Calculated properties

- amorphous Ga-Zn oxide (Ga:Zn = 5:1), Ga atom (bonded to 5 O; to 4 O without the defect; 3.50 Å from the defect) at an O vacancy holding two H (charge 0; as two H on metals; the missing O was bonded to 3 Ga; nearest metals Ga at 1.7 Å, Ga at 1.9 Å, Ga at 2.1 Å, Zn at 2.9 Å and Ga at 3.0 Å): r2SCAN (remark: not checked against measurements; a learned potential made the glass; with the core hole its sign may differ) initial-state Ga 1s binding-energy shift (relative to its element's mean in the defect-free film) -0.04 eV, initial-state Ga 1s binding-energy shift (relative to the same atom without the defect) -0.04 eV
- a-In-Ga-O (cation ratio In:Ga = 1:1), Ga atom (with a share of the trapped electrons; neighbours O at 1.89, 1.89, 2.02 and 2.16 Å; nearest metal In at 2.72 Å; 1.71 Å from the defect) at an O vacancy holding one H (charge -1; as H on metal; the missing O was bonded to 1 In and 3 Ga; nearest metals In at 1.5 Å, Ga at 1.7 Å, Ga at 2.1 Å, Ga at 2.7 Å and Ga at 3.0 Å): r2SCAN (remark: not checked against measurements; a learned potential made the glass; metals trap two of the electrons, and in HSE06 such forms are almost never as stable as charge +1; includes a lasting rearrangement of the glass; without the cell's charged background, about 0.2 eV higher per unit of positive charge; with the core hole its sign may differ) initial-state Ga 1s binding-energy shift (relative to its element's mean in the defect-free film) 0.04 eV, initial-state Ga 1s binding-energy shift (relative to the same atom without the defect) 0.06 eV
- amorphous InGaZnO_x (In/Ga/Zn molar ratio 2/3/1), Ga atom (bonded to 4 O; 3.96 Å from the defect) at interstitial H (charge -1; as a hydroxyl; nearest metals Ga at 2.4 Å, Ga at 2.5 Å, In at 2.6 Å, Ga at 2.7 Å and In at 2.9 Å): r2SCAN (remark: not checked against measurements; a learned potential made the glass; it may ionize in a larger cell; metals trap two of the electrons, and in HSE06 such forms are almost never as stable as charge +1; without the cell's charged background, about 0.2 eV higher per unit of positive charge; with the core hole its sign may differ) initial-state Ga 1s binding-energy shift (relative to its element's mean in the defect-free film) -0.11 eV, initial-state Ga 1s binding-energy shift (relative to the same atom without the defect) -0.05 eV
- amorphous In-Ga oxide (In:Ga = 1:5), Ga atom (bonded to 4 O; 2.61 Å from the defect) at interstitial H (charge -1; as a hydroxyl; nearest metals In at 2.5 Å, Ga at 2.6 Å, Ga at 2.6 Å, In at 3.0 Å and Ga at 3.2 Å): r2SCAN (remark: not checked against measurements; a learned potential made the glass; metals trap two of the electrons, and in HSE06 such forms are almost never as stable as charge +1; without the cell's charged background, about 0.2 eV higher per unit of positive charge; with the core hole its sign may differ) initial-state Ga 1s binding-energy shift (relative to its element's mean in the defect-free film) 0.20 eV, initial-state Ga 1s binding-energy shift (relative to the same atom without the defect) 0.16 eV
- amorphous InGaZnO4, Ga atom (bonded to 5 O; 3.89 Å from the defect) at an O vacancy with one H 2.7 Å away (charge -1; as H on metal; the missing O was bonded to 1 In and 3 Zn; the metals nearest to the vacant site are In at 1.4 Å, Zn at 2.2 Å, Zn at 2.4 Å, Zn at 3.0 Å and In at 3.2 Å): r2SCAN (remark: not checked against measurements; a learned potential made the glass; metals trap two of the electrons, and in HSE06 such forms are almost never as stable as charge +1; includes a lasting rearrangement of the glass; without the cell's charged background, about 0.2 eV higher per unit of positive charge; with the core hole its sign may differ) initial-state Ga 1s binding-energy shift (relative to its element's mean in the defect-free film) -0.09 eV, initial-state Ga 1s binding-energy shift (relative to the same atom without the defect) 0.06 eV
- amorphous Ga2O3, Ga atom (with a share of the trapped electrons; neighbours O at 1.88, 1.92 and 1.93 Å; nearest metal Ga at 2.78 Å; 1.42 Å from the defect) at an O vacancy (charge 0; the missing O was bonded to 3 Ga; nearest metals Ga at 1.4 Å, Ga at 1.7 Å, Ga at 2.5 Å, Ga at 3.3 Å and Ga at 3.4 Å): r2SCAN (remark: not checked against measurements; a learned potential made the glass; with the core hole its sign may differ) initial-state Ga 1s binding-energy shift (relative to its element's mean in the defect-free film) 0.15 eV, initial-state Ga 1s binding-energy shift (relative to the same atom without the defect) 0.00 eV
- amorphous InGaZnO_x (In/Ga/Zn molar ratio 1/4/1), Ga atom (bonded to 4 O; 2.68 Å from the defect) at an O vacancy (charge +2; the missing O was bonded to 2 In and 1 Ga; nearest metals In at 2.3 Å, Ga at 2.7 Å, In at 2.8 Å, Ga at 3.1 Å and Ga at 3.3 Å): r2SCAN (remark: not checked against measurements; a learned potential made the glass; without the cell's charged background, about 0.2 eV higher per unit of positive charge; with the core hole its sign may differ) initial-state Ga 1s binding-energy shift (relative to its element's mean in the defect-free film) 0.32 eV, initial-state Ga 1s binding-energy shift (relative to the same atom without the defect) 0.16 eV
- amorphous InGaZnO_x (In/Ga/Zn molar ratio 1/1/4), Ga atom (neighbours O at 1.83, 1.84, 1.84 and 1.87 Å; nearest metal Zn at 3.07 Å), quenched structure 5, no defects: r2SCAN (remark: not checked against measurements; a learned potential made the glass) initial-state Ga 1s binding-energy shift (relative to its element's mean in the defect-free film) 0.17 eV